First-principles data

1. a-HfO2 with a Ca3Au overlayer: DFT-r2SCAN (remark: a learned potential made the glass) work function of the parted electrode 2.81 eV
2. tetragonal SrO2 (001)/cubic BaS (100) interface: r2SCAN+rVV10 with HSE06 band edges valence offset (film less substrate) -1.07 eV, conduction offset (film less substrate) 0.565 eV
3. hexagonal BN (0001)/rhombohedral AlF3 (10-11) interface: r2SCAN+rVV10 with HSE06 band edges valence offset (film less substrate) 7.44 eV, conduction offset (film less substrate) 2.21 eV
4. P63mc ZnO(11-20) on P-3m1 Ba5Nb4O15(0001): r2SCAN+rVV10 work of separation 0.869 J/m², shortest distance across 2.04 Å, interface dipole 2.22 eV
5. spinel magnesium orthogermanate: DFT-r2SCAN formation energy -2.6 eV/atom
6. cubic Ar (100)/orthorhombic Rb2PtS2 (001) interface: r2SCAN+rVV10 work of separation 0.145 J/m², shortest distance across 3.58 Å, interface dipole 0.0204 eV
7. interface of Sn0.0625Ge0.9375 with Ga0.5625Al0.4375As, pseudomorphic on GaAs(110): HSE06 + SOC (remark: this method failed a lab check: barrier for electrons) electron barrier from the first layer into the second 0.418 eV
8. PuBr3-type DyCl3 (010)/cubic CdS (110) interface: r2SCAN+rVV10 with HSE06 band edges (remark: 4f levels left out) valence offset (film less substrate) -1.96 eV, conduction offset (film less substrate) 0.716 eV
9. C49-TiSi2 on InGaAs2(110): DFT-r2SCAN interface energy 0.420 J/m²
10. rhombohedral PtTe (0001)/trigonal MgI2 (0001) interface: r2SCAN+rVV10 (remark: this method failed a lab check: work of separation) work of separation 0.290 J/m²
11. tetragonal SnO2 (101)/trigonal MgI2 (0001) interface: r2SCAN+rVV10 work of separation 0.287 J/m², shortest distance across 3.16 Å, interface dipole 0.590 eV
12. cubic LaZn (100) deposited on cubic SrO (100): r2SCAN+rVV10 with HSE06 band edges (remark: this method failed a lab check: a barrier's change between two metals on one substrate) electron barrier 1.32 eV, hole barrier 3.46 eV
13. Re(0001) on MgGa2O4(001) (spinel structure): r2SCAN+rVV10 with HSE06 band edges electron barrier 1.51 eV
14. Zr(0001) on Sr-ended SrZrO3(010) (orthorhombic perovskite structure): r2SCAN+rVV10 (remark: this method failed a lab check: a work of adhesion's change between two substrates) work of separation 1.57 J/m², work of adhesion (at most twice the metal's surface energy) 1.57 J/m², contact angle 101 degrees
15. X1-La2SiO5 (010)/hexagonal MoS2 (0001) interface: r2SCAN+rVV10 work of separation 0.350 J/m², shortest distance across 2.60 Å, interface dipole -0.201 eV
16. cubic NaBr (100)/orthorhombic FeSe2 (101) interface: r2SCAN+rVV10 work of separation 0.426 J/m², shortest distance across 2.92 Å, interface dipole -0.744 eV
17. WS2 on MoSSe: HSE06 with r2SCAN's spin-orbit shift theoretical lower sheet's gap 1.94 eV, theoretical upper sheet's gap 2.04 eV
18. β′-NbRu (101)/cubic CdF2 (110) interface: r2SCAN+rVV10 (remark: this method failed a lab check: work of separation) work of separation 2.30 J/m²
19. cubic KBr (110)/orthorhombic HfGeTe4 (010) interface: r2SCAN+rVV10 with HSE06 band edges valence offset (film less substrate) -2.23 eV, conduction offset (film less substrate) 2.64 eV
20. Rh (111) deposited on wurtzite-structured ZnO (11−20): r2SCAN+rVV10 spacing 2.08 Å
21. Cmce Ga(111) on Fm-3m MgO(100): r2SCAN+rVV10 with HSE06 band edges (remark: this method failed a lab check: a barrier's change between two metals on one substrate) electron barrier 3.10 eV, hole barrier 3.59 eV
22. Cd3TeS2 (space group Fdd2): r2SCAN+rVV10 formation energy -0.7 eV/atom
23. tetragonal HfSiS (001) deposited on tetragonal LaOCl (001): r2SCAN+rVV10 with HSE06 band edges (remark: this method failed a lab check: a barrier's change between two metals on one substrate) electron barrier 2.46 eV, hole barrier 3.14 eV
24. tetragonal CuAlS2 (110)/cubic Si (110) interface, fit 2: r2SCAN+rVV10 work of separation 2.02 J/m², shortest distance across 2.25 Å, interface dipole -0.274 eV
25. trigonal MgCl2 (0001)/rhombohedral SbI3 (0001) interface, fit 2: r2SCAN+rVV10 work of separation 0.162 J/m², shortest distance across 3.68 Å, interface dipole -0.0123 eV
26. hexagonal PtSn (10-10)/cubic CaO (100) interface: r2SCAN+rVV10 shortest distance across 2.22 Å, interface dipole 2.37 eV
27. trirutile MgSb2O6 (001)/trigonal SiO2 (01-11) interface, fit 2: r2SCAN+rVV10 with HSE06 band edges valence offset (film less substrate) 0.0675 eV, conduction offset (film less substrate) -4.52 eV
28. TiBa3O5 (space group I4/mcm): DFT-HSE06 theoretical least direct gap 4.17 eV, theoretical band gap with spin-orbit coupling 4.14 eV
29. Fm-3m NaBr(100) on Fd-3m Ge(100): r2SCAN+rVV10 with HSE06 band edges valence offset (film less substrate) -3.31 eV, conduction offset (film less substrate) 1.36 eV
30. SnGa4ZnBeGeP8 (space group Pmn2_1): G0W0@r2SCAN (with r2SCAN's spin-orbit coupling added) theoretical least direct gap by G0W0 with spin-orbit coupling 1.79 eV, theoretical excess of the least direct gap over the band gap by G0W0 with spin-orbit coupling 0.00 eV
31. tetragonal CrO2 (100)/TiO2 (100) [P4_2/mnm] interface: r2SCAN+rVV10 shortest distance across 1.92 Å, interface dipole -0.762 eV
32. tetragonal ZrO2 (101)/hexagonal WS2 (0001) interface: r2SCAN+rVV10 with HSE06 band edges valence offset (film less substrate) -2.73 eV, conduction offset (film less substrate) 1.45 eV